DFT results

When a phosphorus-for-sulfur substitution (site 4 of 4) in SnZrS4 [P3m1, no. 156] (1 out of 16) is calculated with LDA (remark: doubtful: the moment doesn't fit the electron count, so bands are partly filled on this k-mesh), the net spin magnetic moment per cell is 0.895 Bohr magnetons and the max. atomic spin moment m_s is 0.152 Bohr magnetons.